Computed values

[DFT (r2SCAN)] RbCN (Cc), fixed KCN cell: calculated energy gap = 5.48 eV
[hybrid DFT (HSE06)] AgSe (C2/m): calculated energy gap = 0.00 eV
[PBEsol+DMFT] MnAu₂ (I4/mmm): largest paramagnetic-state d-shell local moment at long times = 3.900 μ_B, largest instantaneous d-shell moment m_inst = 3.987 μ_B
[hybrid DFT (HSE06)] orthorhombic GeS (Pnma), +4.5% shear strain between [010] and [100]: calculated energy gap = 1.72 eV; vs lab value: unstrained GeS (Pnma): band gap 1.65 eV
[DFT (LDA)] LuInN2 (I41/amd): heat of formation = -1.05 eV per atom
[WC] Cs2SiCl6 (Fm-3m): effective mass of electrons = 0.70 m_e
[DFT (PBEsol)] LaCuS₂ (Pmma): min. optical phonon freq. at Γ (imag. as negative) = 26.76 cm-1
[DFT (r2SCAN)] NaAgF6 (R-3): c lattice constant = 14.63 angstrom, D_calc = 3.666 g/cm³, average distance from each atom to its closest neighbor = 1.943 angstrom, minimum first-shell coordination distance d_min of F = 1.890 angstrom, longest center-to-vertex distance in the F coordination polyhedron = 1.890 angstrom
[DFT (LDA)] LuOs₂Al₂B (P4/mmm): electronic DOS in a window of about ±0.2 eV centered on the Fermi energy = 0.353 states/eV per atom
[DFT (LDA)] CuCN2 (P21/c) (remark: doubtful: it includes the strain energy of another functional's geometry): heat of formation = 0.19 eV per atom
[B3LYP+SOC] cadmium oxide (R3m): calculated min. direct gap = 1.352 eV; vs lab value: CdO (rocksalt, Fm-3m): smallest direct gap 2.3 eV (optical band gap)
[DFT (r2SCAN)] CsNa₂RhCl₆ (R3̄): static dielectric constant κ = 4.8